{"formula": "tetraboron carbide (B4C)", "sg": "Cm", "case": "As interstitial", "xc": "HSE06", "remark": "a lower state may be missing; a charge may not be stable; a further charge may be stable; the guest may have taken a host atom's site; this method missed its lab check", "highest stable charge [e]": 3}
{"formula": "Mo-substitutional Al in freestanding ML 2H-MoTe2", "xc": "HSE06", "remark": "a charge is only barely stable", "highest stable charge [e]": 1, "lowest stable charge [e]": -2}